free-standing α-PbO2-type (Pbcn) GeO2(001) slab with 6 cation layers, 2×1 slab with H2O adsorbed on both sides, 5 per 46 Å² on each, indexed to a 4.3 × 5.3 × 4.8 Å cell by one-shot HSE06 on r2SCAN+rVV10 orbitals and geometries (remark: not checked against measurements) → E_rel (refs. bulk P42/mnm rutile and free H2O, 0 K) -4.6 meV per cation, energy of the parent bulk crystal relative to bulk rutile (P42/mnm) 115 meV per cation